| crystal | symmetry | method | result |
|---|---|---|---|
| strontium zirconium titanium oxide Sr4ZrTi3O12 | P4/mmm | DFT (r2SCAN) | energy separation between the two highest valence bands 0.00 eV |
| Zr6RuPd intermetallic | I4/mmm | DFT (r2SCAN) | bandwidth of hyperbolic dispersion 0.00 eV; absorptive part ε_2 of the interband dielectric function averaged from 800 to 2500 nm 47 |
| Ti2AsN | R3m | DFT (r2SCAN) | bulk modulus B_0 191 GPa |
| sodium chromium hafnium oxide NaCrHfO4 | Imma | r2SCAN+U | electron DOS effective mass 2.2 m0; effective density of states in the conduction band at 300 K 8.4e+19 cm⁻³; energy difference from the first conduction band to the next with the same spin 0.00 eV; effective mass of a hole (m*_h) 7.0 m0; effective hole mass for density of states calculations 8.3 m0; 300 K effective density of valence-band states N_V 6e+20 cm⁻³ |